1. monoclinic ordered Cs₀.₅Rb₀.₂₅K₀.₂₅CdP (space group C2/m, No. 12), -1% biaxial strain in the (010) plane: r²SCAN electron band mass 0.08 m_0
2. InBPSb (space group P3m1): PBE0-1/3 mean atomic volume 21.4 Å³ per atom
3. monoclinic ordered Rb₁.₅Na₀.₅AuAs (space group Pm, No. 6): r²SCAN electron band mass 0.34 m_0
4. tetragonal ordered Mg₀.₅Zn₀.₅Ge₀.₅Si₀.₅As₂ (space group I4̄, No. 82), +2.4% uniaxial strain along [110]: r2SCANh calculated band-gap energy 1.67 eV
5. anticotunnite Li₂O: GGA-PBEsol enthalpy of formation -1.81 eV/atom; vs observed: Li2O (Fm-3m): formation enthalpy -599 kJ/mol, or -2.07 eV/atom (298 K)
6. orthorhombic ordered Cs₀.₇₅Na₀.₂₅S (space group Immm, No. 71): PBEsol+D3(BJ) hole conductivity effective mass (directional harmonic mean) 1.028 m_0
7. orthorhombic In₅Bi₃S₃ (space group Pmm2, No. 25): GGA-PBEsol enthalpy of formation -0.14 eV/atom
8. Na4Ba2SrCaBi4 (space group C2/m): r²SCAN (remark: doubtful) electron band mass 0.32 m_0